Simulation summary

| formula | symmetry | system | functional | remark | result |
|---|---|---|---|---|---|
| TiCoAl₂ | P4/mmm | - | DFT (PBEsol) | - | volume 13.5 Å³ per atom |
| SnPb2SiO8 | Cmmm | - | DFT-LDA | - | energy of formation -1.72 eV per atom |
| In₂GaF₅ | I4mm | under uniaxial strain of -1% in the [110] direction | hybrid DFT (HSE06) | - | calculated band gap 3.31 eV |
| Ba2SrCaO4 | P2/m | +5.4% shear strain between [100] and [010] | DFT (r2SCAN) | - | mean distance to the nearest neighbour 2.545 Å; shortest distance from O to its first shell of neighbours 2.471 Å; longest distance from O to its first shell of neighbours 2.751 Å |
| Mg₂CuSn | P4/mmm | - | r2SCAN+SOC | - | energy of formation -0.05 eV per atom |
| Na₆S₂Se | I4/mmm | - | PET-OMat-S (machine-learned potential) | - | volume 24.7 Å³ per atom |
| Ba₂TiMnO₆ | Fm3̄m | at the lattice parameters of Ba₂ZrMnO₆ | DFT (r2SCAN) | - | lowest optical phonon at the zone centre (negative if imaginary) -296.5 cm⁻¹ |
| NbVO5 | P21/m | - | rVV10 | doubtful | mean electron mass 1.15 electron masses |
| Al₄P₂AsSb | Amm2 | (001)-plane biaxial strain: +0.75% | DFT-LDA | - | volume 22.7 Å³ per atom |
| SnPbSeTe | C2 | - | optB86b-vdW | - | energy of formation -0.41 eV per atom |
| CdCN₂ | R3̄m | under biaxial strain of +1% in the (0001) plane, other dimensions fixed | DFT (r2SCAN) | - | lowest optical phonon at the zone centre (negative if imaginary) 183.3 cm⁻¹; mean electronic relative permittivity 4.130; long-wavelength refractive index (mean over directions) 2.032; birefringence (extraordinary less ordinary index) 0.642 |
| HfH₂Se₂ | C2/m | - | GW (G0W0 from PBEsol) | - | calculated band gap 1.54 eV |